Nb3V3Sn2 (space group R32), +1.6% biaxial strain in the (0001) plane by LDA => N(E) within ~0.2 eV of EF 1.273 states/eV per atom, strain energy per atom 4.362 meV per atom, half-trace of the in-plane stress tensor (compression negative) 3.197 GPa